Compound & Method & Remark & Migration barrier of the Co interstitial or interstitialcy (along [001]) [eV] & Migration barrier of the Co interstitial or interstitialcy (along [1-30]) [eV] \\
\hline
Co diffusion along the Σ5 (310)[001] symmetric tilt grain boundary in bcc Nb & PBEsol & the same calculation in r2SCAN missed its lab check; metastable, as the host can rebuild around the defect & 0.13 & 0.13 \\